Computed values

Task: estimate the optB88-vdW//rev-vdW-DF2 result for the reaction Mo((CH3)3CN)2(N(CH3)2)2* → Mo((CH3)3CN)2(CH3NCH2)(N(CH3)2)* + H* on Mo(321) precovered with 5.4 CH3 per nm² (1.67 nm² cell) (remark: the same calculation in rev-vdW-DF2 missed its lab check on clean surfaces' barriers; the barrier may be far too high, as the path may not begin at the reactant's lowest pose; the layer rearranges into a higher form than its reference, and a lower one may exist; the search may have missed a lower arrangement of the layer; the clean surface's value is doubtful).
Answer: energy of the transition state less that on the clean surface, both relative to the gas 3.64 eV

Task: estimate the RPBE//rev-vdW-DF2 result for the reaction Ni(tmeda)Cl2* → Ni(tmeda)Cl* + Cl* on Ni/Si-terminated NiSi(111) precovered with 5.2 Cl per nm² (1.54 nm² cell, tmeda: tetramethylethylenediamine) (remark: the layer rearranges into a higher form than its reference, and a lower one may exist; the search may have missed a lower arrangement of the layer; may be bound too weakly, as this method favours another spin; it binds differently on the clean surface).
Answer: energy of the transition state less that on the clean surface, both relative to the gas 1.52 eV

Q: What does r2SCAN+rVV10//rev-vdW-DF2 give for the reaction Ir(MeCp)(cod)* + O* → Ir(cyclo[C(CH2)CHCHCHCH])(cod)* + OH* on Ir(111) precovered with 7.4 O per nm² (1.61 nm² cell, cod: 1,5-cyclooctadiene) (remark: the same calculation in rev-vdW-DF2 missed its lab check on clean surfaces' barriers; the barrier may be too high, as the path starts above the reactants' lowest state; it binds differently on the clean surface; the clean surface's cell may differ in width)?
A: The energy of the transition state less that on the clean surface, both relative to the gas is 0.95 eV.

Task: estimate the RPBE//rev-vdW-DF2 result for the reaction Ru(dmpd)* → Ru* + dmpd* on Ru(10-15) precovered with 13.3 O per nm² (1.35 nm² cell, dmpd: 2,4-dimethylpentadienyl) (remark: the surface itself rearranges; the layer rearranges into a higher form than its reference, and a lower one may exist; the search may have missed a lower arrangement of the layer; the clean surface was searched harder than the layer; only an estimate, as no saddle converged; it binds differently on the clean surface; the clean surface's value is doubtful).
Answer: energy of the transition state less that on the clean surface, both relative to the gas 4.02 eV

Q: What does rev-vdW-DF2 give for TiBr₄* → TiBr₃* + Br* on the Al-terminated Al₃Ti(110) surface with 7.1 CH₃/nm² preadsorbed (A = 1.4 nm²) (remark: this method missed its lab check on clean surfaces' barriers; the layer has a lower arrangement that the search missed; the search may have missed a lower arrangement of the layer; the layer is metastable; getting through the layer probably has a higher barrier; it binds differently on the clean surface; the clean surface's value is doubtful)?
A: The energy of the transition state less that on the clean surface, both relative to the gas is 2.75 eV.

Q: What does rev-vdW-DF2 give for the reaction Rh(acac)(cod)* → Rh(cyclo[CCH2CH2CHCHCH2CH2CH])(acac)* + H* on Rh(211) precovered with 11.2 H per nm² (1.78 nm² cell, acac: acetylacetonate, cod: 1,5-cyclooctadiene) (remark: this method missed its lab check on clean surfaces' barriers; the clean surface was searched harder than the layer; it binds differently on the clean surface)?
A: The energy of the transition state less that on the clean surface, both relative to the gas is 1.20 eV.

Task: estimate the r2SCAN+rVV10//rev-vdW-DF2 result for the reaction Ti(N(CH3)2)2Cl2* → Ti(N(CH3)2)Cl2* + N(CH3)2* on Si-terminated C54-TiSi2(111) precovered with 5.1 I per nm² (A = 1.36 nm²) (remark: the same calculation in rev-vdW-DF2 missed its lab check on clean surfaces' barriers; the surface itself rearranges; only an estimate, as no saddle converged; it binds differently on the clean surface).
Answer: energy of the transition state less that on the clean surface, both relative to the gas 1.72 eV

Task: estimate the rev-vdW-DF2 result for the reaction Co(CH₂CHCH₂)(CO)₃* → Co(CH₂CHCH₂)(CO)₂* + CO* on Si-terminated CoSi₂(111) precovered with 5.4 CH₃ per nm² (A = 1.49 nm²) (remark: this method missed its lab check on clean surfaces' barriers; the surface itself rearranges; only an estimate, as no saddle converged; it binds differently on the clean surface).
Answer: energy of the transition state less that on the clean surface, both relative to the gas -0.35 eV

Task: estimate the r2SCAN+rVV10//rev-vdW-DF2 result for the reaction SiCl₃* → SiCl₂* + Cl* on Ru/Si-terminated CsCl-type RuSi(110) precovered with 14.4 Si per nm² (A = 0.97 nm²) (remark: the same calculation in rev-vdW-DF2 missed its lab check on clean surfaces' barriers; the clean surface's value is doubtful).
Answer: energy of the transition state less that on the clean surface, both relative to the gas 0.68 eV

Task: estimate the optB88-vdW//rev-vdW-DF2 result for the reaction IrCl(CO)3* → IrCl(CO)2* + CO* on Si-terminated IrSi(011) (axes b < a < c) precovered with 3.8 N(CH3)2 per nm² (A = 1.57 nm²) (remark: the same calculation in rev-vdW-DF2 missed its lab check on clean surfaces' barriers; the saddle has no imaginary mode on a rigid slab; it binds differently on the clean surface; the top lies below the separated reactants or products).
Answer: energy of the transition state less that on the clean surface, both relative to the gas 0.55 eV

Task: estimate the RPBE//rev-vdW-DF2 result for HI* → H* + I* bond scission on Si-terminated Mo₃Si (110) pre-covered with 6.7 I nm⁻² (A = 1.35 nm²) (remark: it binds differently on the clean surface).
Answer: energy of the transition state less that on the clean surface, both relative to the gas 0.85 eV

Task: estimate the optB88-vdW//rev-vdW-DF2 result for the reaction HI* → H* + I* on Al/Rh-terminated RhAl(110) precovered with 4.9 I per nm² (1.01 nm² cell) (remark: the same calculation in rev-vdW-DF2 missed its lab check on clean surfaces' barriers; a lower path, on which other bonds change too, may exist; it binds differently on the clean surface; the clean surface's value is doubtful).
Answer: energy of the transition state less that on the clean surface, both relative to the gas 0.67 eV